Computed values

1. CuSnS2O8 (space group P-1): r2SCAN+U sulfur 3p occupation number per atom 1.2, centroid of the occupied S 3p PDOS (E_VBM = 0) -6.39 eV, oxygen 2p occupation number per atom 4.9, centroid of the occupied O 2p PDOS (E_VBM = 0) -3.15 eV
2. C13H16S5 (space group P21): DFT-HSE06 computed E_g 2.83 eV
3. PtRh4Ca2Sb3 (space group P-4m2): DFT-r2SCAN ratio of absorption cross-section to particle volume for a small sphere suspended in water at wavelengths of 400 to 700 nm 22 μm²/μm³, ratio of absorption cross-section to particle volume for a small sphere suspended in water at wavelengths of 700 to 1350 nm 6.1 μm²/μm³
4. MgCu5Al2 (space group I41/amd): DFT-r2SCAN worst-axis ρ_0λ 9.97 ×10⁻¹⁶ Ω m²